Compound, Symmetry, Functional, Theoretical E_g (direct) [eV]
Be9H4O7, "I-4m2, #119", HSE06, 7.38